Computed values

| Compound | Space group | System | Method | Result | experiment |
|---|---|---|---|---|---|
| Ba<sub>3</sub>Nb<sub>2</sub>S<sub>7</sub> | I4/mmm | (101) face | DFT-r2SCAN | specific surface energy 0.48 J m⁻² | - |
| GaAl<sub>4</sub>Sb<sub>5</sub> | Imm2 | - | r2SCAN+rVV10 | r2SCAN-BTE κ<sub>l</sub> ∥ a at 300 K 41.83 W m-1 K-1; lattice thermal cond. κ<sub>latt</sub> ∥ b (T = 300 K, r2SCAN, Boltzmann eq.) 32.62 W m-1 K-1; c-axis lattice thermal conductivity at 300 K from the Boltzmann transport equation with r2SCAN 36.63 W m-1 K-1; phonon mean free path at 50% cumulative lattice thermal conductivity at 300 K (BTE, r2SCAN) 757.1 nm; Tr(κ<sub>L</sub>)/3 of the isotopically pure material at 300 K (BTE, r2SCAN functional) 37.75 W m-1 K-1; four-phonon contribution to the total scattering rate of heat-carrying phonons at 300 K (dispersion-corrected r2SCAN) 16.5 % | - |
| PbLaO | P4/nmm | - | DFT-r2SCAN | volumetric mass density 8.26 g/cm^3; signed distance to the hull of all other phases (positive above) -48 meV atom⁻¹; E<sub>coh</sub> per atom 5.54 eV per atom; DOS at E<sub>F</sub> 0.21 per eV per atom | - |
| La2O2(SO4) | C2/c | - | r2SCANh | calculated band gap 6.41 eV | band gap = 5.3 eV (monoclinic) |
| B2 CaCd | Pm-3m | spin-orbit: if heavy | DFT-r2SCAN | line resistivity at 8 nm linewidth and 300 K (square cross-section, r2SCAN with any spin-orbit coupling correction) 17.5 μΩ cm | - |
| Sr<sub>2</sub>Pd<sub>3</sub>Bi<sub>5</sub> | Ibam | - | r2SCAN+rVV10 | volumetric mass density 9.48 g/cm^3; signed distance to the hull of all other phases (positive above) 73 meV atom⁻¹; E<sub>coh</sub> per atom 3.53 eV per atom; DOS at E<sub>F</sub> 0.48 per eV per atom | - |
| TiCu3 | Pmmn | - | DFT-r2SCAN | intermediate principal plasma energy normalized to the largest 0.72; solar-weighted absorptance of a planar surface 44 %; visible light transmission (VLT) at 10 nm film thickness 26 %; plasmonic figure of merit −ε′/ε″ at 633 nm 0.00; reflectivity at 633 nm 53 %; polarization contrast in reflectance at 633 nm 9 points | - |
| double perovskite Nd<sub>2</sub>MgTiO<sub>6</sub> | - | - | Boltzmann equation in r2SCAN | ratio of coherence conductivity κ<sub>c</sub> to total lattice thermal conductivity κ<sub>L</sub> at 300 K (BTE with the r2SCAN functional) 8.92 %; ratio of maximum to minimum directional lattice thermal conductivity at 300 K from the Boltzmann transport equation with the r2SCAN functional 1.32; lowest principal lattice thermal conductivity at 300 K from the phonon Boltzmann equation with r2SCAN force constants 4.76 W m-1 K-1; average frequency-normalised phonon linewidth at 300 K (Boltzmann transport, r2SCAN) 2.58 %; directionally averaged lattice contribution to the thermal conductivity at 300 K (DFT, r2SCAN) 5.65 W m-1 K-1 | - |
| Sc<sub>3</sub>Te<sub>2</sub>S<sub>2</sub> | C2/m | (31-1) face | r2SCAN+rVV10 | WF 4.10 eV | - |
| As<sub>16</sub>S<sub>17</sub> | P2 | (011) face | r2SCAN+rVV10 | specific surface energy 0.17 J m⁻² | - |
| UHf<sub>4</sub>N<sub>6</sub> | Cmcm | - | DFT-r2SCAN | E<sub>f</sub> -1.88 eV per atom | - |
| Ca<sub>6</sub>TiO<sub>8</sub> | Fm-3m | - | r2SCANh | cell volume per atom 13.8 Å3/atom | - |
| LiTiPd<sub>6</sub> | P4/mmm | - | DFT-r2SCAN | bulk modulus 154 GPa | - |
| Ca<sub>4</sub>Ni<sub>2</sub>RuC<sub>5</sub> | C2 | - | DFT-r2SCAN | volumetric mass density 3.78 g/cm^3; signed distance to the hull of all other phases (positive above) 36 meV atom⁻¹; E<sub>coh</sub> per atom 5.37 eV per atom; DOS at E<sub>F</sub> 0.22 per eV per atom | - |
| wurtzite-derived Mg<sub>2</sub>SbN<sub>3</sub> | Cmc2<sub>1</sub> | - | DFT-r2SCAN | volumetric mass density 4.35 g/cm^3; signed distance to the hull of all other phases (positive above) -14 meV atom⁻¹; E<sub>coh</sub> per atom 3.92 eV per atom | - |
| ZrSe5 | Cmcm | - | r2SCAN+D4 | volumetric mass density 5.05 g/cm^3; signed distance to the hull of all other phases (positive above) 35 meV atom⁻¹; DOS at E<sub>F</sub> 0.00 per eV per atom | - |